Simulation summary

* H_i in a-InGaZnO4 (quench rate 3 K/ps), 168-atom supercell, sample 7, E_F at the CBM, referenced to ½H2: DFT (r2SCAN) (remark: a learned potential made the glass; the activation energy is too high, to judge by measurements) formation energy of the most stable site plus percolation barrier for migration, charge +1 0.21 eV
* Ti(CH2)Cl3 adsorbed on C54-TiSi2(111) with Si termination: rev-vdW-DF2 Bader net charge Q_ads -1.07 e, work function change upon adsorption at one adsorbate per 1.36 nm² 0.55 eV, highest harmonic vibrational frequency of the adsorbate 3014 cm-1
* fluorine-covered rutile TiO2(110) slab with 5.2 atop and 5.2 bridge-site F atoms per nm², etch step *TiF2 + HF(g) → *TiF2-F + H (on 1 O) (HF splitting its H-F bond), starting coordination of one Ti at the site: 4 O at 1.86, 1.90, 1.90, 2.02 Å + 2 F at 1.97, 1.97 Å, A_cell = 1.15 nm²: HSE06-D3(BJ)//r2SCAN+rVV10 (remark: not checked against measurements; sensitive to the slab's thickness; the surface is metastable, as it has a lower form) activation energy from the adsorbed state 1.22 eV, ΔE_TS (relative to the separated reactants) 0.98 eV, activation energy of the reverse reaction 0.36 eV, largest cumulative energy rise between any state and a later one on the reaction pathway 1.22 eV
* a-Al2O3/a-InGaZn4O7 stack, O atom (bonded to 2 Al at 1.73 to 1.78 Å and 1 Zn at 2.10 Å; 2.6 Å from the defect's centre; 0.2 Å into the amorphous InGaZn4O7 from the interface) at C on O's site with added H (charge -1; 1.6 Å into the amorphous InGaZn4O7 from the interface) in a stack: r2SCAN ΔSCF on HSE06 geometries (remark: atoms' shifts narrowly missed their lab check; one small model of the interface; a lower structure may be missing) O 1s XPS peak shift toward higher binding energy from the average position inside the amorphous InGaZn4O7 before the defect is introduced -0.29 eV
* HfO2/SiO2 gate stack on Si(110), Si dangling bond (backed by three Si, a centre of the Pb family) (charge 0; spin moment 1 μB; 0.9 Å into the Si from the Si/SiO2 interface at the channel's upper face; nearest its centre are Si at 0.0 Å, Si at 2.3 Å and Si at 2.3 Å) in a stack: PBEsol on HSE06 geometries (remark: atoms' shifts narrowly missed their lab check; one small model of the interface) initial-state contribution to the defect-induced Si 2p binding-energy shift of an atom 3.6 Å from the defect's center 0.00 eV, initial-state contribution to the defect-induced O 1s binding-energy shift of an atom 3.7 Å from the defect's center 0.02 eV, defect-induced Si 2p BE shift without final-state effects (one atom 3.7 Å from the defect center, lower signed value of the 2 site types there) 0.02 eV, defect-induced Si 2p BE shift without final-state effects (one atom 3.7 Å from the defect center, higher signed value of the 2 site types there) 0.11 eV, defect-induced Si 2p core-level binding energy shift (initial-state approximation, mean of 2 atoms at 3.8 Å from the defect centre, lower-valued of 2 groups there) -0.02 eV, defect-induced Si 2p BE shift without final-state effects (one atom 3.8 Å from the defect center, higher signed value of the 2 site types there) 0.05 eV
* wurtzite AlN co-doped with Ca (8.33% of cation sites) and Hf (8.33% of cation sites), (0001) film, ε_xx = ε_yy = -2%, single SQS cell (Al40Ca4Hf4N48): r2SCAN+rVV10 (remark: not checked against measurements) static relative permittivity ε_r normal to c at constant strain 8.50, ε_33^S (static) 10.45
* ruthenium deposition on the (10-15) face of Ru by thermal ALD cycles of Ru(acac)2(CO)2/O3/H2, doses: 10 Pa for 2 s then 100 Pa for 10 s then 100 Pa for 10 s, with 5 s purges, acac: acetylacetonate: a mean-field microkinetic model on rev-vdW-DF2 (worse than guessing on published processes) (remark: this model missed its lab check; every site acts as a step edge in the model; the precursor already loosens a ligand as it lands; the model has no sink for the precursor's carbon, so any that stays limits growth; the precursor may go on decomposing, so the real window may end far lower; the film may be impure) minimum temperature of the ALD window, scanned from 50 to 400 °C 125 °C
* gas-phase dissociative electron attachment e⁻ + SiMe3(Me-amd) → SiMe3 + Me-amd⁻, Me-amd: N,N'-dimethylacetamidinato: ωB97M-V//ωB97X-D3(BJ) (remark: not checked against measurements) thermodynamic threshold energy at 0 K 2.51 eV
* metal-to-metal interface of bcc Mo(110) with an interfacial H dose of 3.6 × 10¹⁴ at/cm², written bottom/top, parallel close-packed rows: LAK + Landauer transport (remark: the same calculation in r2SCAN missed its lab check on sharp joins of pure metals; an idealized interface) resistance-area product 0.120 fΩ m², mean electron reflection probability 11.8 %, conductance per area from the Landauer formula 0.9843 ×10¹⁵ S/m²
* the aqueous equilibrium [Co(H2O)6]²⁺ + C2O4²⁻ ⇌ [Co(C2O4)(H2O)4] + 2 H2O, ligand, in any protonation state: oxalate: ωB97M-V/C-PCM//B3LYP-D4 with no outer waters (remark: the same calculation in ωB97M-V/SMD missed its lab check) log K for binding at 25 °C 20.3
* tetragonal (P42/nmc) HfO2 with P on 12.5% of the cation sites and compensating vacancies on 3.12% of the cation sites, stress-free, one quasi-random Hf27P4O64 cell: r2SCAN+rVV10 (remark: not checked against measurements; the tetragonal cell is distorted, and is tetragonal only on average) average high-frequency dielectric constant ε_∞ 4.40
* rhodium silicide (P213), suspended 0.59 nm diameter [100]-oriented nanowire, longitudinal transport at 300 K, one 10-atom Rh5Si5 unit per period: PBEsol on rescaled r2SCAN geometries (remark: not checked against measurements; partly reconstructed from the ideal cut) ballistic conductance at E − E_F = -0.2 eV 1.34 G₀, ballistic conductance at E − E_F = -0.1 eV 1.01 G₀, ballistic conductance at E − E_F = +0.1 eV 1.00 G₀, ballistic conductance at E − E_F = +0.2 eV 1.02 G₀